ordered MgS0.5Se0.5 in #156 / PET-OMat-S (machine-learned potential) / average volume per atom: 25.0 Å3/atom